Simulation summary

[HSE06 on r²SCAN geometries] non-crystalline In–Ga–Zn oxide with [In]:[Ga]:[Zn] = 2:3:1, H atom (neighbours Ga at 1.54 Å (which has 3 O); nearest O at 2.24 and 2.62 Å) at an O vacancy with one H 3.0 Å away (charge 0; as H on metal; the missing O was bonded to 2 Ga and 1 Zn; the metals nearest to the vacant site are Zn at 2.1 Å, In at 2.1 Å, In at 2.5 Å, Ga at 3.2 Å and Ga at 3.6 Å) (remark: a learned potential made the glass; this form is never the stable one in HSE06): s-orbital spin population in the atom's PAW sphere = 0.001 electrons
[r²SCAN+rVV10] diamond(100)-(2×1), with one H on each dimer atom, after adsorbing 1.0 HCl per nm², 1.01 nm² cell (remark: a rebuilt layer, which a real surface needn't reach): mean Bader charge per added chlorine atom bonded to 1 C = -0.33 e, average Cl-C distance for added Cl with 1 bonded C neighbors = 1.822 Å
[rev-vdW-DF2] adsorbed NHN on Rh(100): nearest-neighbour N_ads–Rh_surf distance = 1.97 Å, N–N bond distance in the adsorbate = 1.36 Å, length of the N–H bond in the adsorbed state = 1.03 Å
[r²SCAN ΔSCF] non-crystalline In-Zn oxide of metal composition In:Zn = 2:1, O atom (of a hydroxyl; neighbours Zn at 1.99 Å (which has 4 O), In at 2.30 Å (6 O), In at 2.46 Å (6 O); H at 0.983 Å; 0.98 Å from the defect) at interstitial H (charge +1; as a hydroxyl; nearest metals Zn at 2.4 Å, Zn at 2.6 Å, In at 2.7 Å, In at 2.9 Å and In at 2.9 Å) (remark: a learned potential made the glass; without the cell's charged background, about 0.2 eV higher per unit of positive charge): O 1s XPS binding energy shift vs. the mean over O atoms in the defect-free film = 1.82 eV